Calculated properties

r2SCAN gives LaV3O9 in P21/m (at 600 K) a median free path of the heat carriers of 2.9 nm, a median phonon group velocity (heat-carrying modes) of 2.6 km/s and a κ-weighted median phonon relaxation time of 1.2 ps. r2SCAN+rVV10 predicts that ordered ZrSe<sub>0.5</sub>S<sub>1.5</sub> in C2/m, monoclinic (at 300 K) has a median free path of the heat carriers of 69 nm, a median phonon group velocity (heat-carrying modes) of 3.3 km/s and a κ-weighted median phonon relaxation time of 26 ps. r2SCAN+rVV10 predicts that Dy<sub>2</sub>CdS<sub>4</sub> in Fd-3m, cubic (at 600 K) has a median free path of the heat carriers of 57 nm, a median phonon group velocity (heat-carrying modes) of 2.0 km/s and a κ-weighted median phonon relaxation time of 33 ps. r2SCAN gives Li<sub>3</sub>FeN<sub>2</sub> in Ibam, orthorhombic (at 300 K) a median free path of the heat carriers of 18 nm, a median phonon group velocity (heat-carrying modes) of 5.5 km/s and a κ-weighted median phonon relaxation time of 3.4 ps. r2SCAN gives marcasite FeTe2 in Pnnm (at 300 K) a median free path of the heat carriers of 90 nm, a median phonon group velocity (heat-carrying modes) of 2.6 km/s and a κ-weighted median phonon relaxation time of 33 ps. r2SCAN+rVV10 predicts that BiSbTe<sub>3</sub> in P2<sub>1</sub>/m, monoclinic (at 300 K) has a median free path of the heat carriers of 19 nm, a median phonon group velocity (heat-carrying modes) of 1.2 km/s and a κ-weighted median phonon relaxation time of 15 ps. r2SCAN+U gives SrMgNi(PO<sub>4</sub>)<sub>2</sub> in P-1, triclinic (at 600 K) a median free path of the heat carriers of 11 nm, a median phonon group velocity (heat-carrying modes) of 3.3 km/s and a κ-weighted median phonon relaxation time of 3.1 ps. r2SCAN predicts that Gd4Si3S12 in R3c (at 300 K) has a median free path of the heat carriers of 7.1 nm, a median phonon group velocity (heat-carrying modes) of 1.7 km/s and a κ-weighted median phonon relaxation time of 4.6 ps.